| Compound | Symmetry | Case | Functional | Remark | Result |
|---|---|---|---|---|---|
| orthorhombic Mg2BO3F | Pnma | V(B) | HSE06 hybrid DFT | - | (2-/3-) triple acceptor level above the valence band 4.09 eV; (2-/3-) triple acceptor level below the conduction band 2.45 eV |
| Tl2(IO3)3 | P-1 | O vacancy, site 2i at 0.41 0.2 0.41 | r²SCAN with HSE06 band edges | further charges may be stable; From another starting structure this defect rearranged the whole cell, so a lower form exists, its energies are upper limits, and its levels may be wrong | (2+/0) transition level above the valence band 1.19 eV; (2+/0) transition level below the conduction band 1.77 eV |